formula; symmetry; case; theory; remark; result
L12 Pt3Ga; Pm-3m, no. 221; -; LAK; -; "density of states N(E) averaged over approximately EF ± 0.2 eV 0.696 states/eV per atom; mean carrier speed at the Fermi energy 3.576 10⁵ m/s"
monoclinic In2HfBr6; C2/m, no. 12; -; DFT-r2SCAN; -; hole effective mass mh* harmonically averaged over directions 1.459 m_0
Zr3In2Al; P4/mmm; -; DFT-r2SCAN; -; E_f -0.46 eV/atom
orthorhombic Mg2CdO3; Immm, no. 71; -; DFT-HSE06; -; theoretical Eg 1.61 eV
trigonal ordered In0.25Al0.75Sb0.25As0.75; P3m1, no. 156; +1.5% biaxial strain in the (10-10) plane; PET-OMat-S (machine-learned potential); -; frequency of the lowest Γ-point optical mode (negative values denote imaginary frequencies) 38.62 cm^-1
CaLaZnSbO6; Cm; -; DFT-PBEsol; -; elastic-constant Debye temperature TD 406.9 K
orthorhombic Hf2WSi6; C222, no. 21; -; AM05; -; density of states N(E) averaged over approximately EF ± 0.2 eV 0.227 states/eV per atom
rhombohedral BaRhZn2; R3m, no. 160; -; DFT (LDA); -; average volume per atom 22.1 Å³/atom
trigonal ordered Ga0.5Al0.5Se0.5S0.5; P3m1, no. 156; -1% biaxial strain in the (0001) plane; PBEsol+D3(BJ); -; "energy relative to the unstrained structure 1.841 meV atom⁻¹; mean in-plane stress σ∥ (positive = tensile) -1.297 GPa"
HfTaF6; Fm-3m; on the lattice of HfVF6; DFT-HSE06; "doubtful: a missing or small moment may come from starting with too little spin, or none; without LO-TO splitting"; maximum zone-center phonon frequency (no LO-TO splitting) 979 cm^-1
PNO; P-4; -; LAK; -; theoretical Eg 5.17 eV
AlGa2PSb2; I-4m2; on the lattice of AlGa2PAs2; DFT-HSE06; -; theoretical min. direct gap 1.048 eV